{"formula": "zinc oxide (ZnO)", "sg": "P63mc", "case": "Na interstitial at the (a+c)-type threading dislocation of mixed character, b = 1/3⟨11-23⟩, line direction [0001], slip plane (1-100), lowest-energy core found, one defect every 10.4 Å along the line", "xc": "HSE06 on r2SCAN geometries", "remark": "the same calculation in r2SCAN missed its lab check in Si; may not be converged with the cell's size", "Eb to the dislocation (Eb > 0 attractive), EF − E_VBM = 0.14 eV [eV]": 1.44, "Eb to the dislocation (Eb > 0 attractive), EF − E_VBM = 2.45 eV [eV]": 1.44}
{"formula": "wet hydrolysis step breaking the Si–C bond of SiF3–CH2NH2, a low-k film cluster model with or without prior plasma exposure", "case": "associative route in pure H₂O, 3 explicit waters in addition to the reactants", "xc": "ωB97M-V/C-PCM//B3LYP-D4", "remark": "this method missed its lab check", "reactant-complex free energy at 25 °C, referenced to the free reactants [kJ mol⁻¹]": 22.8, "ΔG‡(TS1) vs. separated reactants (Si–O formation + H transfer, 25 °C) [kJ mol⁻¹]": 28.0, "Gibbs free energy of the first intermediate (adduct) relative to the separated reactants at 25 °C [kJ mol⁻¹]": -51.1, "G(TS2) − ΣG(isolated reactants) for the Si–O bond-forming step at 25 °C [kJ mol⁻¹]": -21.0, "ΔG(separated reactants → adduct Int2) at 25 °C [kJ mol⁻¹]": -19.6, "free energy of transition state 3 relative to the isolated reactants, Si-C rupture and H transfer, 25 °C [kJ mol⁻¹]": 82.0}
{"formula": "reaction RuO(cymene)* → Ru(cymene)* + O* on Ru(10-15) precovered with 8.9 O per nm²", "case": "1.69 nm² cell, cymene: p-cymene", "xc": "RPBE//rev-vdW-DF2", "remark": "this method puts whole depositions too far uphill; the layer rearranges into a higher form than its reference, and a lower one may exist; the layer rearranges into a lower form than its reference; the layer has a lower arrangement that the search missed; the search may have missed a lower arrangement of the layer", "reaction energy E_rxn, non-interacting separate adsorbates [eV]": -0.77}
{"formula": "Zn monomer on Al(100)", "xc": "transition-state theory on PBEsol with r2SCAN+rVV10's prefactor", "remark": "the same calculation in r2SCAN+rVV10 missed its lab check on barriers", "rate constant k_hop(25 °C) per path, easiest direction [s⁻¹]": 7.7, "rate constant k_hop(100 °C) per path, easiest direction [s⁻¹]": 1900, "rate constant k_hop(250 °C) per path, easiest direction [s⁻¹]": 1e+06, "rate constant k_hop(400 °C) per path, easiest direction [s⁻¹]": 3.5e+07}
{"formula": "wurtzite AlN co-doped with Ca (16.7% of cation sites) and Hf (16.7% of cation sites)", "case": "uniform switching path through layered-hexagonal, (0001) film, ε_biax = +3%, one quasirandom Al32Ca8Hf8N48 cell", "xc": "LDA", "remark": "not checked against measurements", "polarization switching barrier [meV per formula unit]": 109.1, "energy of the polarization-reversed state with respect to the starting state, for a fixed dopant arrangement [meV per formula unit]": -18.6, "switched charge density along c divided by two (Ps) [μC/cm²]": 92.3}
{"formula": "reaction MoCl5* + Al* → MoCl4* + AlCl* on Mo(110) precovered with 14.3 Al per nm²", "case": "in-plane cell area 1.12 nm²", "xc": "optB88-vdW//rev-vdW-DF2", "remark": "the same calculation in rev-vdW-DF2 missed its lab check on clean surfaces' barriers; a lower path, on which other bonds change too, may exist; the clean surface's value is doubtful", "transition-state destabilization relative to the clean surface, both energies referenced to the gas (positive = less stable) [eV]": 2.83}
{"formula": "bare (111) slab of bixbyite-phase In2O3", "case": "B atom (in BCl2; bonded to 2 Cl, and to O of the surface) of reacted BCl3 (split into BCl2 (on O) and Cl (on In)), areal coverage of 0.56 per square nanometer", "xc": "PBEsol ΔSCF on r2SCAN+rVV10 geometries", "remark": "not checked against measurements; other products may be lower", "B 1s core-level shift with respect to B bound to 3 Cl atoms in gaseous BCl3 [eV]": -2.14}
{"formula": "α-quartz silica", "sg": "P3221", "case": "carbon–vacancy defect pair (C_O–V_O), total magnetization (μB): 2 for q = 0, 1 for q = -1", "xc": "HISS", "remark": "the spin is unsure; such values missed their lab check", "full width at half maximum of the emission band at 0 K for electron capture at charge 0 [eV]": 0.71, "full width at half maximum of the emission band at 0 K for hole capture at charge -1 [eV]": 0.72}
{"formula": "Si(100)-(2×1), with one Cl on each dimer atom", "case": "etch step (*Si)2(*SiCl)SiCl + ClF(g) → (*Si)2SiClF + *SiCl2 (ClF breaking the Si-Si dimer bond), 1.18 nm² cell", "xc": "HSE06-D3(BJ)//r2SCAN+rVV10 with a ωB97M-V cluster correction", "remark": "not checked against measurements", "adsorption energy of the pre-reaction complex (negative if exothermic) [eV]": -0.11}
{"formula": "one Ne atom on suspended single-layer 1H-MoSe2 with one upper-face Se replaced by O", "xc": "RPBE-D3(0) on r2SCAN+rVV10 geometries", "remark": "r2SCAN+rVV10 missed its lab check on the few such cases measured", "signed depth of the upper-side physisorption well (negative if bound) [eV]": -0.058}
{"formula": "amorphous oxide with a metal composition of In:Ga:Zn = 1:3:2", "case": "O atom (bonded to 1 In, 1 Ga and 1 Zn; 3.31 Å from the defect) at an O vacancy (charge 0; the missing O was bonded to 1 In, 1 Ga and 2 Zn; nearest metals In at 1.5 Å, Zn at 1.8 Å, Ga at 2.0 Å, Zn at 2.5 Å and Ga at 3.6 Å)", "xc": "r²SCAN", "remark": "not checked against measurements; a learned potential made the glass; with the core hole its sign may differ", "initial-state O 1s binding energy relative to the average for oxygen in the defect-free film [eV]": -0.44, "O 1s BE shift (initial state only, same atom, defective minus pristine) [eV]": 0.05}
{"formula": "amorphous In-Ga-Zn oxide (In:Ga:Zn = 1:1:2)", "case": "O atom (bonded to 2 Ga and 1 Zn; 3.07 Å from the defect) at interstitial H (charge -1; as H on metal; nearest metals Zn at 1.6 Å, Ga at 1.7 Å, Ga at 3.5 Å, In at 3.5 Å and In at 3.6 Å)", "xc": "r²SCAN", "remark": "not checked against measurements; a learned potential made the glass; usually not the lowest form at this charge; without the cell's charged background, about 0.2 eV higher per unit of positive charge; with the core hole its sign may differ", "initial-state O 1s binding energy relative to the average for oxygen in the defect-free film [eV]": -0.21, "O 1s BE shift (initial state only, same atom, defective minus pristine) [eV]": -0.10}
{"formula": "amorphous oxide with a metal composition of In:Ga:Zn = 3:2:1", "case": "O atom (bonded to 4 In; 3.95 Å from the defect) at interstitial H (charge -1; as H on metal; nearest metals In at 1.9 Å, In at 1.9 Å, Zn at 2.3 Å, In at 2.7 Å and Ga at 3.3 Å)", "xc": "LAK on r2SCAN geometries", "remark": "such values missed their lab check; a learned potential made the glass; usually not the lowest form at this charge", "¹⁷O QCC (C_Q) [MHz]": 1.11}
{"formula": "TaSi2", "sg": "P6222", "case": "Ir migration by the interstitial mechanism", "xc": "r²SCAN", "m_Ir at the TS [μ_B]": 0, "relaxation volume at the saddle point [Å³]": 21.6, "closest Ir-Si contact in the saddle-point configuration [Å]": 2.21, "closest Ir-Ta contact in the saddle-point configuration [Å]": 2.61}
{"formula": "non-crystalline Al2O3 layer over a non-crystalline InGaZnO4 underlayer", "case": "Ga atom (bonded to 5 O at 1.91 to 2.01 Å; 3.7 Å from the defect's centre; 0.6 Å into the amorphous InGaZnO4 from the interface) at a Ga vacancy with added 2 H (charge -1; 2.3 Å into the amorphous InGaZnO4 from the interface) in a stack", "xc": "r2SCAN ΔSCF on HSE06 geometries", "remark": "atoms' shifts narrowly missed their lab check; one small model of the interface; includes a wider rearrangement of the stack; an unsure alignment; the passivant doesn't stay bonded at the defect", "Ga 2p CLS vs. the same atom with the defect absent [eV]": -0.85}
{"formula": "transition state no. 3 in the aqueous HF2⁻ reaction that cleaves the homonuclear Si-Si bond of SiF3-SiH(SiH3)2, a silicon cluster model", "case": "3 further explicit waters, etchant at 1 mol/L, associative path; at this point: Si-Si breaks and 2 H transfers", "xc": "ωB97M-V/SMD//B3LYP-D4", "Si-Si WBO (bond to leaving group)": 0.14, "IAO-derived charge of the silicon center [e]": 2.04, "intrinsic atomic orbital (IAO) charge of the departing silicon [e]": -0.41}
{"formula": "P21/c Hf0.5Zr0.5O2 with Se substituting for 1.56% of the anions", "case": "zero stress, one Hf16Zr16O63Se special quasirandom structure (SQS)", "xc": "HSE", "remark": "not checked against measurements", "calculated energy gap (counting any defect levels) [eV]": 4.1}
{"formula": "amorphous oxide with a metal composition of In:Ga:Zn = 2:3:1", "case": "In atom (bonded to 6 O; 3.41 Å from the defect) at interstitial H (charge +1; as a hydroxyl; nearest metals Ga at 2.4 Å, Ga at 2.5 Å, Ga at 2.9 Å, Ga at 2.9 Å and In at 3.4 Å)", "xc": "LAK on r2SCAN geometries", "remark": "such values missed their lab check, which had only other elements; a learned potential made the glass", "¹¹⁵In C_Q [MHz]": 149}
{"formula": "low-density amorphous structure of InGaZnO4 at 5.53 grams per cubic centimetre", "case": "O atom (bonded to 1 Ga and 2 Zn; 3.48 Å from the defect) at interstitial H (charge +1; as a hydroxyl; nearest metals Ga at 2.3 Å, Zn at 2.4 Å, Zn at 2.5 Å, Zn at 2.5 Å and Ga at 2.9 Å)", "xc": "r²SCAN", "remark": "such values missed their lab check; a learned potential made the glass", "¹⁷O QCC (C_Q) [MHz]": 5.39, "EFG tensor asymmetry": 0.37}
{"formula": "Ge-doped InGaZnO4 (R3m, 4% of Zn sites, 4.9×10²⁰ cm⁻³)", "case": "Ga and Zn ordered into separate layers, periodic impurities in the neutral charge state, lattice vectors from r2SCAN before doping, SOC off", "xc": "LAK on r2SCAN geometries", "remark": "not checked against measurements", "number of free electrons per dopant atom": 2}
{"formula": "O-vacancy complex with 2 N in place of 2 neighboring O, near the interface between amorphous HfO2 and the amorphous In2O3 beneath it", "case": "0.6 Å deep in a-In2O3, measured from interface 1", "xc": "HSE", "remark": "one site in one model; shallow levels aren't counted; the defect moves or rebonds away from this site; includes a wider rearrangement of the stack; a more oxidized form may be more stable", "stable charge state at the VBM of amorphous In2O3 [e]": 6}
{"formula": "CoCp(CO)2 adsorbed on a free monolayer of MoS2, with one top S in 16 missing", "case": "coverage 0.72 per nm², reacted: split into CoC6H5O (unbound) and CO (on Mo), 1 Co-C bond opened and 1 Co-O bond formed", "xc": "rev-vdW-DF2//r2SCAN+rVV10", "remark": "not checked against measurements; other products may be lower", "E_ads for reactive adsorption from the gas phase (negative if exothermic) [eV]": -0.77}
{"formula": "SiH4* → SiH3* + H* on the Si-terminated CoSi2(111) surface with 1.8 PF3/nm² preadsorbed", "case": "in-plane cell area 1.12 nm²", "xc": "harmonic transition-state theory on optB88-vdW//rev-vdW-DF2", "remark": "the same calculation in rev-vdW-DF2 missed its lab check on clean surfaces' barriers", "log10(k1/s⁻¹), forward step, T = 200 °C": 6.0, "log10(k1/s⁻¹), forward step, T = 300 °C": 7.0, "log10(k1/s⁻¹), forward step, T = 400 °C": 7.8, "log10 of the backward rate constant in site⁻¹ s⁻¹ at 300 °C and unit coverages": 3.1, "decadic logarithm of the reactive sticking coefficient at 300 °C in the absence of blocking by the layer": -4.0}
{"formula": "reaction Cu(hfac)(cod)* → Cu(hfac)* + cod* on Al-terminated θ-CuAl2(001) precovered with 1.6 hfac per nm²", "case": "1.83 nm² cell, cod: 1,5-cyclooctadiene, hfac: hexafluoroacetylacetonate", "xc": "rev-vdW-DF2", "remark": "this method missed its lab check on clean surfaces' barriers; the barrier may be far too high, as the path may not begin at the reactant's lowest pose; the surface itself rearranges; the layer rearranges into a higher form than its reference, and a lower one may exist; it binds differently on the clean surface; further bonds break past the saddle", "transition-state destabilization relative to the clean surface, both energies referenced to the gas (positive = less stable) [eV]": 1.17}